## AlP:C (F-43m, N_C = 7.6×10²⁰ cm⁻³, 3.12% of Al sites), periodic array of neutral dopants, at the undoped r2SCAN lattice, no spin-orbit coupling
DFT-r2SCAN results
remark: not checked against measurements
mag. moment/dopant: 0.79 Bohr magnetons
local magnetic moment of C: 0.11 Bohr magnetons
magnetic moment μ$_{NN}$ on the neighbors of C: 0.14 Bohr magnetons

## indium-doped 4H-SiC (P6_3mc) with [In_C] = 3.8×10²⁰ cm⁻³ (0.781% of that sublattice), periodic array of neutral dopants, site beside 4 Si (hexagonal), at the undoped r2SCAN lattice, site symmetry 3m, no spin-orbit coupling
DFT-r2SCAN results
remark: not checked against measurements; another form is close in energy, and other methods may prefer it
mag. moment/dopant: 0.99 Bohr magnetons
local magnetic moment of In: 0.22 Bohr magnetons
magnetic moment μ$_{NN}$ on the neighbors of In: 0.18 Bohr magnetons

## 3C-SiC (F-43m) with Zn on 6.25% of the C sites (3.0×10²¹ cm⁻³), periodic array of neutral dopants, at the undoped r2SCAN lattice, no spin-orbit coupling
HSE06 on r2SCAN geometries results
remark: not checked against measurements
mag. moment/dopant: 2.07 Bohr magnetons
local magnetic moment of Zn: 0.41 Bohr magnetons
magnetic moment μ$_{NN}$ on the neighbors of Zn: 0.44 Bohr magnetons

## HfS$_2$ (P-3m1) with 11.1% of the Hf sites occupied by V (1.7×10²¹ cm⁻³), bulk layered crystal, periodic array of neutral dopants, at the undoped r2SCAN+rVV10 lattice, no spin-orbit coupling
LAK on r2SCAN+rVV10 geometries results
remark: not checked against measurements
mag. moment/dopant: 1.01 Bohr magnetons
local magnetic moment of V: 1.21 Bohr magnetons
magnetic moment μ$_{NN}$ on the neighbors of V: -0.17 Bohr magnetons